Computed values

Ru4NiGe5 (space group C2/m, monoclinic) by r2SCAN meta-GGA (remark: without LO-TO splitting) -> highest-frequency Γ mode without LO–TO splitting 224 cm-1
LuSF (space group R-3m, rhombohedral), +3.38% shear, axes [0001] and [11-20] by r2SCAN meta-GGA (remark: without LO-TO splitting) -> highest-frequency Γ mode without LO–TO splitting 476 cm-1
FeCo3Pt3 (space group R3m, rhombohedral) by MACE-MPA-0 (machine-learned potential) (remark: without LO-TO splitting) -> highest-frequency Γ mode without LO–TO splitting 237 cm-1
Cs2SeO3 (caesium selenite) (space group P321, trigonal) by PET-OMAD-S (machine-learned potential) (remark: without LO-TO splitting) -> highest-frequency Γ mode without LO–TO splitting 790 cm-1
Zr3TaCr8 (space group R3m, rhombohedral) by SevenNet-0 (machine-learned potential) (remark: without LO-TO splitting) -> highest-frequency Γ mode without LO–TO splitting 309 cm-1
Hf3Ti3CN2 (space group P31m, trigonal) by DFT (PBEsol) (remark: without LO-TO splitting) -> highest-frequency Γ mode without LO–TO splitting 624 cm-1
RaSiCl6 (space group R-3) by DFT (PBEsol) (remark: without LO-TO splitting) -> highest-frequency Γ mode without LO–TO splitting 393 cm-1
Cu2CdSiSe3Te (space group Cm, monoclinic) by MACE-MPA-0 (machine-learned potential) (remark: without LO-TO splitting) -> highest-frequency Γ mode without LO–TO splitting 355 cm-1
Pt2Pd3Cu (space group P4/mmm, tetragonal) by EAM (force field) (remark: without LO-TO splitting) -> highest-frequency Γ mode without LO–TO splitting 222 cm-1
ZrTiFe2Ir2Al2 (space group P-4m2, tetragonal) by PET-OMat-S (machine-learned potential) (remark: without LO-TO splitting) -> highest-frequency Γ mode without LO–TO splitting 392 cm-1
Ba2CoZnSe6 (space group Fm-3m, cubic) by MACE-MPA-0 (machine-learned potential) (remark: without LO-TO splitting) -> highest-frequency Γ mode without LO–TO splitting 182 cm-1
H-type La2Si2O7 (space group P-1), -1.5% uniaxial strain along [010] by DFT (PBEsol) (remark: without LO-TO splitting) -> highest-frequency Γ mode without LO–TO splitting 1010 cm-1